Simulation summary

SnGeO4 in Cmmm, +1% uniaxial strain along [001] by PET-MAD-S 1.6 (machine-learned potential) → volume per atom 10.7 Å³ per atom
SnZnTe2 in #166 by PBEsol → volume per atom 27.2 Å³ per atom
YCu4Al8 in #139, +2% biaxial strain in the (100) plane by PBE → volume per atom 15.8 Å³ per atom
Co2Ni2GeSi3 in Pm, +1.6% biaxial strain in the (001) plane by PET-OMat-S (machine-learned potential) → volume per atom 12.5 Å³ per atom
CaCuAlSb2 in #156 by SevenNet-0 (machine-learned potential) → volume per atom 26.3 Å³ per atom
ordered Ge0.75Si0.25 in #164, -0.8% uniaxial strain along [0001] by GFN1-xTB (tight binding) → volume per atom 23.6 Å³ per atom
NbW2MoSe8 in #156 by PBE+D3(BJ) → volume per atom 20.1 Å³ per atom
MnBi2Se4 in #12, -0.5% biaxial strain in the (001) plane by PET-OMat-S (machine-learned potential) → volume per atom 27.5 Å³ per atom